DFT results

Cr monomer on Au(111) by r2SCAN+rVV10 → shortest distance to an Au atom at the most stable adsorption site 2.65 Å, adsorption height at the most stable site, measured from the clean surface's topmost atom 1.99 Å, atoms-in-molecules (AIM) charge at the lowest-energy site 0.76 e, unsigned Hirshfeld spin moment of the adatom in its ground-state adsorption site 4.53 μB, energy in the hcp hollow less that in the fcc hollow 0.021 eV